First-principles data

| crystal | symmetry | system | functional | result | experiment |
|---|---|---|---|---|---|
| orthorhombic Pd5AuBi4 | Immm, #71 | - | DFT-r2SCAN | density 12.18 g/cm³; mean distance to the nearest neighbour 2.805 Å; lattice constant a 3.906 Å; lattice constant b 8.720 Å; lattice constant c 12.53 Å; mean distance from the Bi site to its first shell of neighbours 2.878 Å | - |
| YMnRh2 | Pmmm | - | DFT-PBEsol | density 8.885 g/cm³; mean distance to the nearest neighbour 2.772 Å; lattice constant a 3.438 Å; lattice constant b 4.348 Å; lattice constant c 4.371 Å; mean distance from the Y site to its 12 nearest neighbours 2.878 Å | - |
| rhombohedral Mg2YbWO6 | R3, #146 | - | DFT-r2SCAN | density 7.538 g/cm³; mean distance to the nearest neighbour 1.979 Å; lattice constant a 5.247 Å; lattice constant c 13.90 Å; mean distance from the Yb site to its 6 nearest neighbours 2.317 Å | - |
| trigonal Al2Ga2Sb3As | P3m1, #156 | - | DFT-r2SCAN | density 4.780 g/cm³; mean distance to the nearest neighbour 2.584 Å; lattice constant a 4.253 Å; lattice constant c 14.05 Å; mean distance from the Sb site to its 4 nearest neighbours 2.641 Å | - |
| rocksalt rubidium chloride | - | - | DFT-PBEsol | density 2.867 g/cm³; mean distance to the nearest neighbour 3.272 Å; lattice constant a 6.543 Å; mean distance from the Rb site to its 6 nearest neighbours 3.272 Å | density 2.86 g/cm³, a = 6.57 Å (NaCl structure) |
| tetragonal RhPtAg2Al4 | P4mm, #99 | - | DFT-PBEsol | density 8.696 g/cm³; mean distance to the nearest neighbour 2.645 Å; lattice constant a 3.043 Å; lattice constant c 12.82 Å; mean distance from the Rh site to its 8 nearest neighbours 2.581 Å | - |
| orthorhombic La2NiS4 | Fmmm, #69 | - | DFT-HSE06 | density 5.096 g/cm³; mean distance to the nearest neighbour 2.519 Å; lattice constant a 6.392 Å; lattice constant b 6.397 Å; lattice constant c 14.81 Å; mean distance from the S site to its 2 nearest neighbours 2.487 Å | - |
| tetragonal Ti8PdAuZn2 | I4/mmm, #139 | - | DFT-r2SCAN | density 6.954 g/cm³; mean distance to the nearest neighbour 2.772 Å; lattice constant a 4.252 Å; lattice constant c 21.59 Å; mean distance from the Au site to its 12 nearest neighbours 2.876 Å | - |
| Sr2CrNbO6 | C2/m | spins alternating (110) planes | DFT-PBEsol | density 5.760 g/cm³; mean distance to the nearest neighbour 2.083 Å | - |
| rhombohedral Al2PAs | R-3m, #166 | - | DFT-r2SCAN | density 2.961 g/cm³; mean distance to the nearest neighbour 2.390 Å; lattice constant a 3.941 Å; lattice constant c 40.00 Å; mean distance from the Al site to its 4 nearest neighbours 2.474 Å | - |
| orthorhombic InGa6As5P2 | Imm2, #44 | - | DFT-r2SCAN | density 5.040 g/cm³; mean distance to the nearest neighbour 2.442 Å; lattice constant a 4.004 Å; lattice constant b 4.011 Å; lattice constant c 39.79 Å; mean distance from the P site to its 4 nearest neighbours 2.431 Å | - |
| rhombohedral YPd4Cu2In | R-3m, #166 | - | DFT-r2SCAN | density 9.706 g/cm³; mean distance to the nearest neighbour 2.693 Å; lattice constant a 4.482 Å; lattice constant c 22.32 Å; mean distance from the In site to its 8 nearest neighbours 2.707 Å | - |